Calculated properties

YCoGa (P-62m), (10-10) surface, 6.0 Å film by HSE → vacuum work function 3.10 eV
Cu2Sb2S5, substitutional Ti impurity at the Sb site (Ti_Sb) in a sheet, 1-in-8 replacement by LDA → vacuum work function 5.97 eV
NiRhRu4(11-20) slab (P3m1, No. 156), slab thickness = 5.3 Å by r2SCAN+rVV10 (remark: doubtful: the cells may be in different spin or electronic states, so their differences needn't come from the stated change) → vacuum work function 4.53 eV
MoW2(001) slab (Cmcm, No. 63), slab thickness = 8.9 Å by r²SCAN → vacuum work function 4.79 eV
FeGaAl (I4mm), (110) surface, 10.7 Å film by r²SCAN → vacuum work function 4.45 eV
Au4PdCa5(110) slab (P4/mmm, No. 123), slab thickness = 5.0 Å by HSE (remark: doubtful) → vacuum work function 2.61 eV
Sc3Sb2Te, (010) thin film, slab thickness ca. 12 Å, Miller indices {110} in the underlying cubic lattice, Bi substitution at the outermost Sb positions by optB88-vdW → vacuum work function 4.24 eV
Ir2Nb(001) slab (I41/amd, No. 141), slab thickness = 12.0 Å by LDA → vacuum work function 5.16 eV
NiCoTa(100) slab (I4mm, No. 107), slab thickness = 4.7 Å by MVS (remark: doubtful) → vacuum work function 4.34 eV
Al3Ir(100) slab (P42/mnm, No. 136), slab thickness = 16.3 Å by HSE → vacuum work function 4.56 eV
AgAuYMg(110) slab (F-43m, No. 216), slab thickness = 9.7 Å by GGA-PBEsol → vacuum work function 3.43 eV
MgSc5Ir4 (P4/mmm), (110) surface, 8.9 Å film by optB88-vdW → vacuum work function 4.11 eV
Mo6Ta(0001) slab (R-3m, No. 166), slab thickness = 12.7 Å by r²SCAN → vacuum work function 4.02 eV
Zr8Sn (I4/mmm), (110) surface, 13.6 Å film by GGA-PBEsol → vacuum work function 4.09 eV
V3B2 (P4/mbm), (101) surface, 5.3 Å film by r²SCAN → vacuum work function 3.83 eV
Pb2Lu(100) slab (I4/mmm, No. 139), slab thickness = 11.5 Å by r2SCAN+SOC → vacuum work function 3.57 eV
YB2C(100) slab (Pbam, No. 55), slab thickness = 10.0 Å by HSE12s → vacuum work function 3.00 eV
Sn4Au5(001) slab (I4/m, No. 87), slab thickness = 6.1 Å by GGA-PBEsol (remark: doubtful: the k-mesh, or the interpolation on it, may be too coarse) → vacuum work function 4.64 eV
osmium ditelluride, (010) thin film, thickness ~13 Å, S replacing the outermost Te atoms by MVS → vacuum work function 4.75 eV
CuPt2(0001) slab (P63/mmc, No. 194), slab thickness = 6.6 Å by r2SCAN+D3(BJ)-ATM → vacuum work function 5.85 eV
ScZrRuCo (F-43m), (110) surface, 4.5 Å film by r2SCAN+rVV10 → vacuum work function 3.92 eV
AgPd2Ti2(100) slab (P4/mbm, No. 127), slab thickness = 14.8 Å by HISS → vacuum work function 4.01 eV
Ni5Pt2Fe2, (100) thin film, ~12 Å thick, indexed on the ordered crystal's axes by HISS → vacuum work function 4.52 eV
Ni5GeAs2(001) slab (Immm, No. 71), slab thickness = 11.2 Å by r2SCAN+rVV10 → vacuum work function 5.10 eV
Al2Os(110) slab (I4/mmm, No. 139), slab thickness = 8.9 Å by LAK → vacuum work function 4.52 eV
Ir2Mo(100) slab (Pnma, No. 62), slab thickness = 7.1 Å by GAM → vacuum work function 4.79 eV
Zn3ScMg(001) slab (Cmcm, No. 63), slab thickness = 8.7 Å by r2SCAN+rVV10 → vacuum work function 4.34 eV
Zn2AuCa, (010) thin film, thickness: approx. 10 Å, indexing: ordered cell, substitution: Sr for outermost Ca by GGA-PBEsol → vacuum work function 2.42 eV
Zn4PtY5(110) slab (P4/mmm, No. 123), slab thickness = 5.0 Å by r2SCAN+SOC → vacuum work function 3.32 eV
BiSm2O2(101) slab (I4/mmm, No. 139), slab thickness = 3.8 Å by GGA-PBEsol → vacuum work function 3.66 eV
MoMn2Ga (P4/mmm), (110) surface, 6.3 Å film by GGA-PBEsol (remark: doubtful) → vacuum work function 4.76 eV
Cu2NiCo3(11-20) slab (P-6m2, No. 187), slab thickness = 7.4 Å by HSE → vacuum work function 4.34 eV